DFT results

* V3Mo3Sb2 in R32, (10-10) surface, 8.1 Å film: DFT (r2SCAN) E_vac − E_F 4.1 eV